Simulation summary

With LAK on r2SCAN geometries, we obtain for a Ga atom (bonded to 4 O; 2.60 Å from the defect) at interstitial H (charge +1; as a hydroxyl; nearest metals Zn at 2.5 Å, Ga at 2.6 Å, In at 2.6 Å, Zn at 2.9 Å and In at 3.1 Å) in amorphous InGaZnO₄ cooled from the melt at 270 K/ps (remark: such values missed their lab check; a learned potential made the glass; the sign means little, as η is near 1) a ⁷¹Ga NMR quadrupolar coupling parameter C_Q of -21.5 MHz.